DFT results

a-GaZnO (Ga:Zn = 1:1), O atom (bonded to 2 Ga and 1 Zn; 3.23 Å from the defect) at an O vacancy holding one H (charge +1; as H on metal; the missing O was bonded to 3 Ga; nearest metals Ga at 1.9 Å, Ga at 2.4 Å, Ga at 2.8 Å, Zn at 2.9 Å and Zn at 3.4 Å); LAK on r2SCAN geometries (remark: such values missed their lab check; a learned potential made the glass); nuclear quadrupole coupling constant C_Q of ¹⁷O -3.01 MHz
ZnTe (space group F-43m), vacancy of Te, net spin 0 μB at charge +2 and 1 μB at charge +1; HISS (remark: one charge is never the lowest (negative U); such values missed their lab check); E<sub>em</sub> for electron capture at q = +2 (vertical, if radiative) 0.28 eV; vertical photoionisation energy for electron release from charge state +1 1.83 eV; photon energy of vertical emission on hole capture at charge +1, if radiative 0.80 eV; vertical photoionization energy for hole emission from charge state +2 2.35 eV
single W adatom on Ta(110) with 0.25 ML Bi substituted into the top layer; r2SCAN+rVV10 (remark: this method missed its lab check on metal adatoms; a lower site may have been missed; the adatom is metastable, as it's lower once it enters or rearranges the surface; probably depends on the cell's size; the added element's arrangement is assumed); adsorption energy relative to the free atom (negative = bound) -5.529 eV
the first intermediate in the aqueous cleavage of the Si-O bond of Si(OSiH3)(OH)2-OSiH3 (a cluster model of SiO2) by H3PO4, 4 further explicit waters, etchant at 1 mol/L, associative path; at this point: adduct; B3LYP-D4/C-PCM; interatomic distance r(Si-O) for the bond to the departing group 1.734 Å
a-SiO<sub>2</sub> (4.1 OH/nm²), band of the Si-O stretch of OH bonded to Si (the higher in wavenumber of 2 such; one mode per cell) at the reacting site before the step O-H* + O-HfCl3* → (O)2HfCl2* + HCl (earlier: HfCl4 binds at O-H and loses Cl as HCl), lateral cell size 1.5 nm²; r2SCAN+rVV10 (remark: not checked against measurements; one small patch, and a learned potential made the glass); out-of-plane IR intensity per cell 6.3 km/mol
the aqueous cleavage of the In-O bond of In(OH)2(H2O)-OZn(OH)(H2O)2 (a cluster model of an oxide of In, Ga, Zn or Sn, such as IGZO or ITO) by water, 3 further explicit waters, in pure water, hydrolysis; LC-ωPBE-D3(BJ)/SMD//B3LYP-D4 (remark: this method missed its lab check; the metal has fewer neighbors than in many solids, so may react far more easily than its film; the metal may hold too few waters; ωB97M-V's barriers on metals are below measured ones; forms with a further bridge, which can be much lower, were left out); Gibbs free energy of activation ΔG‡ at 25 °C for the greatest climb from the reactants or any previously reached minimum 36.9 kJ/mol; log10 of the pseudo-first-order Eyring rate constant per bond in s⁻¹ at 25 °C in pure water 6.3
splitting of surface-bound HCHO into surface-bound HCO and H on the molybdenum (110) surface already carrying 2.3 cyclopentadienyl ligands per square nanometer, simulation cell of 1.75 nm² in the surface plane; RPBE//rev-vdW-DF2 (remark: not checked against measurements); reaction energy with each species adsorbed separately -0.31 eV
reaction Al(iPr-amd)I* → Al(iPr-amd)* + I* on Al/Cu-terminated η2-CuAl(001) (axes b < c < a), iPr-amd: N,N'-diisopropylacetamidinate; rev-vdW-DF2 (remark: this method puts whole depositions too far uphill); reaction energy with each species adsorbed separately 0.51 eV